Simulation summary

| Crystal | Case | Functional | Si 2p3/2 BE (vs. E$_{vac}$, one-point calibration to experiment) [eV] | Silicon 2p3/2 core-electron binding energy shift (ΔCEBE) from the same level in the substrate [eV] |
|---|---|---|---|---|
| H-capped Si(110) with H bonded 1:1 to the top-layer Si atoms | surface Si atom (bonded to 4 Si; 1.9 Å below the surface's top heavy atom; one of 12 alike) | HSE06 ΔSCF on r2SCAN+rVV10 geometries | 103.99 | 0.03 |